Calculated properties

When a C dangling bond with three Si back bonds near the interface of SiO₂ on 4H-SiC{0001} polar faces (0.8 Å into the 4H-SiC from interface 2, the C face, (000-1), of 4H-SiC against SiO2, total charge 0, reaction: C-H + NH3 → C-NH2 + H2) is calculated with HISS (remark: one path at one site in one model; an end point may not be fully relaxed; not checked against measurements), the Ea,fwd is 5.23 eV, the reverse barrier is 3.47 eV and the ΔE_rxn is 1.76 eV.